Computed values

## α-cristobalite SiO2(101) with 4.9 single silanols per nm², reaction O-Ta(NMe2)4* + H2O + H2O → O-Ta(NMe2)3(OH)* + HNMe2 + H2O (co-reactant's ligand exchange; following O-H* + Ta(NMe2)5 → O-Ta(NMe2)4* + HNMe2; the grafted Ta is bonded to one O of the surface), 1.63 nm² cell
RPBE//r2SCAN+rVV10 results
remark: r2SCAN+rVV10 missed its lab check on barriers; a barrierless path may exist
activation energy Ea measured from the adsorbed state: 0.83 eV
energy of the transition state with respect to the infinitely separated reactants: 0.24 eV
reverse barrier height measured from the adsorbed product state: 0.81 eV
overall energy barrier including desorption (largest rise from any state to a subsequent one): 0.83 eV

## SiC (4H polytype, (000-1) face, H-covered), reaction Cl(g) + H* → HCl(g) (abstraction by a radical) at a surface C atom, 0.98 nm² supercell
r2SCAN+rVV10 results
remark: this method missed its lab check on barriers; a state is metallic, and so sensitive to the k-mesh; no saddle was found; the surface has already gained unpaired spins
activation energy Ea measured from the adsorbed state: 0.86 eV

## H-terminated diamond(111), one H per top-layer C atom, etch step (*C)3CH + CF3(g) → (*C)3C• + CHF3(g) (CF3• taking H), 0.88 nm² surface cell
rev-vdW-DF2//r2SCAN+rVV10 results
remark: r2SCAN+rVV10 missed its lab check on barriers; semilocal DFT tends to lower or remove radicals' barriers
Ea (from the adsorbed state): 0.12 eV
ETS (relative to separated reactants): -0.07 eV
activation energy of the reverse reaction starting from the adsorbed products: 0.45 eV
overall energy barrier (largest increase from any state to a subsequent one, including desorption): 0.28 eV

## dimerized Ge(100)-(2×1) with one terminal Ge-H bond per dimer atom, etch step (*Ge)2(*GeH)Ge(OH) + H2O(g) + H2O(g) → (*Ge)(*GeH)Ge(OH)2 + *GeH + H2O(g) (H2O breaking the Ge-Ge back bond, with a second H2O as the proton's relay), 1.28 nm² surface cell
HSE06-D3(BJ)//r2SCAN+rVV10 with a ωB97M-V cluster correction results
remark: r2SCAN+rVV10 missed its lab check on barriers
Ea (from the adsorbed state): 2.20 eV
ETS (relative to separated reactants): 1.27 eV
activation energy of the reverse reaction starting from the adsorbed products: 1.27 eV

## dimerized Si(100)-(2×1) with one terminal Si-Cl bond per dimer atom, etch step (*Si)SiCl3 + H2O(g) → *SiH + SiCl3(OH)(g) (H2O breaking the last Si-Si back bond; once the site has reacted with 2 Cl2), 1.18 nm² surface cell
HSE06-D3(BJ)//r2SCAN+rVV10 with a CCSD(T) cluster correction results
remark: r2SCAN+rVV10 missed its lab check on barriers; includes the strain of a crowded layer; the saddle covers only part of the step; the saddle may be that of another motion
Ea (from the adsorbed state): 0.70 eV
ETS (relative to separated reactants): 0.61 eV
overall energy barrier (largest increase from any state to a subsequent one, including desorption): 0.70 eV

## NH2/NH-terminated β-Si3N4(10-10) (4.5 NH2/nm², 4.5 NH/nm²), etch step (*N)3Si(NH2) + HF(g) + NH3(g) → (*N)3SiF + NH3(g) + NH3(g) (HF replacing NH2, with NH3 as the proton's relay), 1.32 nm² surface cell
rev-vdW-DF2//r2SCAN+rVV10 results
remark: r2SCAN+rVV10 missed its lab check on barriers
Ea (from the adsorbed state): 0.81 eV

## H-covered diamond (110) surface, reaction Cl(g) + H* → HCl(g) (abstraction by a radical) at a surface C atom, 1.07 nm² surface cell
rev-vdW-DF2//r2SCAN+rVV10 results
remark: r2SCAN+rVV10 missed its lab check on barriers; no saddle was found; the surface has already gained unpaired spins
Ea from the adsorbed state: 1.02 eV

## uncovered Cu(111) surface, reaction NMe2* → NMe* + CH3* (ligand's decomposition on a metal; following HNMe2 → NMe2* + H), 0.88 nm² surface cell
RPBE//r2SCAN+rVV10 results
remark: not checked against measurements
activation barrier: 1.79 eV
barrier for the reverse reaction: 1.29 eV

## amorphous H12Si108 (a-Si:H, 10 at.% H), reaction Si-H + CH3OH → Si-OCH3 + H2 of one molecule with one Si-H bond, chosen typical bond 1.49 Å, attacked Si 1×H + 3×Si, leaving H 1×Si
r2SCAN on r2SCAN+rVV10 geometries results
remark: barely checked against measurements; a learned potential made the glass; probably about 0.2 eV too low, to judge by coupled cluster on molecules
barrier height from the molecule's lowest-energy configuration adjacent to the bond: 2.25 eV

## hydroxylated monoclinic ZrO2 (001) with a bridging OH density of 7.5 nm⁻², reaction O-H* + InMe3 → O-InMe2* + CH4 (first ligand exchange), 1.07 nm² supercell
r2SCAN+rVV10 results
remark: this method missed its lab check on barriers
activation energy Ea measured from the adsorbed state: 0.52 eV
energy of the transition state with respect to the infinitely separated reactants: -0.65 eV
reverse barrier height measured from the adsorbed product state: 1.68 eV
overall energy barrier including desorption (largest rise from any state to a subsequent one): 0.52 eV

## bare m-HfO2(001) surface, etch step (*F)3(*O)2(*OH)HfF → the surface without it + HfF4(g) (HfF4 leaving; once the site has reacted with 4 HF), 1.06 nm² surface cell
RPBE//r2SCAN+rVV10 results
remark: not checked against measurements; it's only for a move to another site; the saddle may be that of another motion; the surface is metastable, as it has a lower form
activation barrier: 0.36 eV
activation energy of the reverse reaction, measured from the adsorbed products: 0.57 eV

## β-phase Ga2O3(010) surface after hydroxylation, with areal densities of 5.8 nm⁻² for terminal OH and 5.8 nm⁻² for bridging OH, reaction O-ZnMe* + H2O → O-Zn(OH)* + CH4 (co-reactant's ligand exchange; following O-H* + ZnMe2 → O-ZnMe* + CH4; the grafted Zn is bonded to one O and two OH of the surface), 1.37 nm² surface cell
RPBE//r2SCAN+rVV10 results
remark: r2SCAN+rVV10 missed its lab check on barriers
Ea from the adsorbed state: 1.18 eV
TS energy vs. separated reactants: 1.09 eV
reverse reaction barrier relative to the adsorbed product state: 0.60 eV

## clean InN(0001)-2×2 with In adatoms, reaction CH4(g) → CH3* + H* (dissociative adsorption; CH3 goes to the In rest atom and H to the In adatom) at an adatom and the nearest rest atom (bare In and bare In), 1.30 nm² cell
RPBE//r2SCAN+rVV10 results
remark: r2SCAN+rVV10 missed its lab check on barriers; its electronic state is in doubt; the path was followed in a higher electronic state; the surface has already gained unpaired spins
Ea from the adsorbed state: 1.87 eV
energetic span of the reaction path (largest rise from any state to a later one): 2.04 eV

## clean InN(11-20), reaction Sc (adatom) + In (top layer) → Sc (top layer) + In (adatom) (an adatom's exchange into the top layer), 1.40 nm² cell
rev-vdW-DF2//r2SCAN+rVV10 results
remark: not checked against measurements
activation barrier, largest rise from a minimum to a saddle: 0.03 eV

## bare TiO2(101) (anatase), reaction SiCl3* → SiCl2* + Cl* (further dissociation; following Si2Cl6 → SiCl3* + SiCl3*; the grafted Si is bonded to one O of the surface; SiCl3 = trichlorosilyl), 1.16 nm² surface cell
HSE06-D3(BJ)//r2SCAN+rVV10 results
remark: not checked against measurements; its electronic state is in doubt; other bonds change too
activation barrier relative to the start of the reaction pathway: 1.62 eV
barrier for the reverse reaction: 1.66 eV

## clean β2(2×4)-reconstructed InAs(001), reaction AsH2C(CH3)3(g) → AsHC(CH3)3* + H* (dissociative adsorption; AsHC(CH3)3 goes to the In atom and H to the As atom) at a threefold atom at the trench's edge and the dimer atom that it bears (bare In and bare As), 2.96 nm² surface cell
HSE06-D3(BJ)//r2SCAN+rVV10 results
remark: r2SCAN+rVV10 missed its lab check on barriers
Ea from the adsorbed state: 1.18 eV
TS energy vs. separated reactants: -0.11 eV
barrier for the reverse reaction: 1.08 eV

## bare (001) face of tetragonal-phase SrTiO3, terminated by a SrO plane, etch step CH2F2(g) → CH2F (on 1 O and 1 Sr) + F (on 2 Sr), with the surface's Ti-O and Sr-O parted (CH2F2 breaking its C-F bond), 1.21 nm² surface cell
ωB97M-V//r2SCAN+rVV10 results
remark: not checked against measurements
Ea from the adsorbed state: 2.13 eV
ETS relative to the separated reactants: 1.59 eV
reverse activation barrier, Ea,rev: 3.92 eV

## hydroxylated wurtzite ZnO(0001) surface with a bridging OH density of 5.6 nm⁻², reaction O-H* + SiH(NMe2)3 → O-SiH(NMe2)2* + HNMe2 (first ligand exchange), 1.08 nm² surface cell
r2SCAN+rVV10 results
remark: this method missed its lab check on barriers; a higher saddle may lie on the way; a more strongly bound state lies off this path; the polar slab has an unscreened field
Ea from the adsorbed state: 0.81 eV

## NiCl2(10-14), ligand transfer Cl* + Sn(acac)2 → acac* + SnCl(acac), which hands acac to a top Ni atom (originally bonded to 5 Cl), 1.44 nm² cell
ωB97M-V//r2SCAN+rVV10 results
remark: r2SCAN+rVV10 missed its lab check on barriers; a lower path may exist; crowded by its periodic images; no saddle was found; the barrier may be largely the molecule's release from another site
Ea from the adsorbed state: 1.37 eV

## otherwise H-covered 3C-SiC(001)-2×1, reaction AlCl3(g) → AlCl2* + Cl* (dissociative adsorption) at the two atoms of one dimer (bare Si and bare Si), 1.52 nm² surface cell
r2SCAN+rVV10 results
remark: this method missed its lab check on barriers; a higher saddle may lie on the way; the saddle covers only a later part of the step
activation barrier relative to the start of the reaction pathway: 0.04 eV
TS energy vs. separated reactants: -2.77 eV

## amorphous GeSe2, reaction Se-Se + HBr → Se-Br + H-Se of one molecule with one Se-Se bond, at one 2.34 Å bond picked for a low transition state and for a low product, with the attacked Se bonded to 1 Se and 1 Ge, and the leaving Se to 1 Se and 1 Ge at an angle of 101° to the bond
r2SCAN on r2SCAN+rVV10 geometries results
remark: barely checked against measurements; a learned potential made the glass; other bonds change too; probably about 0.2 eV too low, to judge by coupled cluster on molecules; the highest of 2 saddles
barrier height from the molecule's lowest-energy configuration adjacent to the bond: 1.13 eV

## hydroxylated rutile-phase SnO2(110) bearing 4.7 terminal and 4.7 bridging OH groups per nm², reaction O-H* + O-SnBr3* → (O)2SnBr2* + HBr (later ligand exchange; following O-H* + SnBr4 → O-SnBr3* + HBr; the grafted Sn is bonded to one O and one OH of the surface), 1.29 nm² surface cell
RPBE//r2SCAN+rVV10 results
remark: r2SCAN+rVV10 missed its lab check on barriers; sensitive to the slab's thickness
activation barrier: 1.10 eV
reverse reaction barrier relative to the adsorbed product state: 0.03 eV
overall energy barrier including desorption (largest rise from any state to a later one): 1.10 eV

## Al2SiO5 glass, reaction Al-O + H2 → Al-H + H-O of one molecule with one Al-O bond, for the bond with the lowest-energy transition state found
r2SCAN+rVV10 results
remark: barely checked against measurements; a learned potential made the glass; probably about 0.2 eV too low, to judge by coupled cluster on molecules; the search is unsure in glasses with a metal
barrier height from the molecule's lowest-energy configuration adjacent to the bond: 0.84 eV

## bare α-Al2O3(1-102), etch step COF2(g) → COF (on 1 Al and 1 O) + F (on 1 Al) (COF2 breaking its C-F bond), 1.22 nm² cell
r2SCAN+rVV10 results
remark: not checked against measurements; no saddle was found; the barrier from the intact adsorbed state is unknown
Ea from the start of the path: 0.00 eV